Simulation summary

crystal	space group	case	theory	result
Ga2Sb2NP3	P3m1, No. 156	lattice parameters set to Ga2Al2NP3 values	r²SCAN	average nearest-neighbor distance ⟨dNN⟩ 2.199 Å; avg. NN distance at the Sb site (4 neighbors) 2.380 Å
TiTaNiGe5	P4/mmm, No. 123	-	HSE12	calculated E_gap 0.00 eV
TeAsI	P3m1, No. 156	-	PET-MAD-S 1.6+D3(BJ) (machine-learned potential)	elastic stiffness c44 11.38 GPa; Poisson's ratio (Voigt–Reuss–Hill average) 0.245
Hg6Zn4Se2TeS7	Pm, No. 6	-	Stillinger-Weber (force field)	shear modulus (VRH average) 23.65 GPa; polycrystalline Young's modulus (Hill) 63.93 GPa; Poisson's ratio (Voigt–Reuss–Hill average) 0.351; longitudinal acoustic velocity (polycrystalline average) 3.897 km s⁻¹; transverse acoustic velocity vT in polycrystalline form 1.865 km s⁻¹; Debye characteristic temperature from elastic data 216.1 K